Computed values

We ran MS1 on InAlS<sub>2</sub>Se (Cmc2<sub>1</sub>) and found that its CBM effective mass is 0.33 m_0.
When ordered ZnSn<sub>0.25</sub>Si<sub>0.75</sub>P<sub>2</sub> (C2) is calculated with r2SCAN meta-GGA, the directional harmonic mean hole mass ⟨1/m<sub>h</sub>*⟩⁻¹ is 0.334 m_0 and the mixing energy relative to ZnSnP<sub>2</sub> and ZnSiP<sub>2</sub> in the I-42d structure is 14.78 meV per atom.
We ran HISS on a nanosheet of CaFAt and found that its ionization potential is 6.6 eV.
We ran MACE-MPA-0 (machine-learned potential) on a neutral calcium vacancy (6-fold site) in Ca<sub>3</sub>Pd<sub>2</sub> (P4/mbm) (Ca-rich limit, 30-atom supercell) and found that its E<sub>f</sub> is 2.2 eV.
We ran MS1 on a neutral silicon vacancy (next to 3 Si and 1 Sn) in ordered Sn<sub>0.5</sub>Ge<sub>0.125</sub>Si<sub>0.375</sub> (R3m) (simulation box of 32 atoms) (remark: doubtful: the average over energy may be far from the value at the Fermi level itself, and can even change the other way) and found that its density of electronic states g(E) within roughly 0.4 eV on either side of the Fermi level is 0.239 states/eV per atom.
When InTeS (Cmcm) is calculated with r2SCAN meta-GGA, the density of electronic states g(E) within roughly 0.2 eV on either side of the Fermi level is 0.135 states/eV per atom.
When neutral arsenic on the antimony site (site 1 of 4) in ordered InP<sub>0.375</sub>As<sub>0.125</sub>Sb<sub>0.5</sub> (Pm) (32-atom simulation cell, with respect to the elemental phases) is calculated with HSE06 hybrid DFT (remark: doubtful: it includes the strain energy of another functional's geometry), the E<sub>f</sub> is -0.3 eV.
When the (100) anti-K2NiF4-type K<sub>4</sub>OBr<sub>2</sub> surface (12.8 Å thick) is calculated with HSE06 hybrid DFT, the calculated smallest valence-to-conduction band gap at the same k-point is 2.011 eV.
We ran DFT (PBEsol) on the (11-20) KPbP surface (P6<sub>3</sub>mc) (6.2 Å thick) and found that its conduction band minimum below the vacuum level is 3.0 eV.
When FeSi2 (P4/mmm) is calculated with DFT-LDA, the density of electronic states g(E) within roughly 0.4 eV on either side of the Fermi level is 0.422 states/eV per atom.
When a neutral germanium vacancy (site 4 of 8) in Ge<sub>2</sub>Si (Cm) (simulation box of 72 atoms) is calculated with HSE06 hybrid DFT (remark: doubtful), the calculated width of the largest electronic gap close to E<sub>F</sub> is 0.215 eV.
We ran PET-OMAD-S (machine-learned potential) on Ir<sub>4</sub>PtAl<sub>5</sub> (P4/mmm) (remark: doubtful: it relaxed to a cell whose proportions differ from the given one's by over 8%) and found that its bulk modulus B is 220 GPa.
We ran optPBE-vdW on the (100) ordered Cd<sub>0.2</sub>Zn<sub>0.8</sub>O surface (I-4) (11.0 Å thick) (remark: doubtful: it includes the strain energy of another functional's geometry) and found that its surface formation energy is 1.4 J m⁻².
We ran HSE06 hybrid DFT on cadmium monoxide (Pmmn) and found that its calculated width of the largest electronic gap close to E<sub>F</sub> is 1.264 eV and its calculated energy separation between the highest filled and lowest empty states is 1.264 eV. Measurements on CdO (rock-salt, Fm-3m) find a band gap of 0.8 eV (298 K, indirect).
We ran rVV10 on a nanosheet of NbW<sub>2</sub>MoS<sub>8</sub> (Pm) (layer number N = 1) and found that its density of electronic states g(E) within roughly 0.2 eV on either side of the Fermi level is 0.328 states/eV per atom.
We ran DFT (PBEsol) on the (11-20) CsScMnBr<sub>6</sub> surface (P312) (13.6 Å thick) and found that its calculated energy gap is 1.9 eV.